Simulation summary

Ni2HfGe2 (P4/nmm) by r²SCAN+rVV10 → formation energy -0.51 eV per atom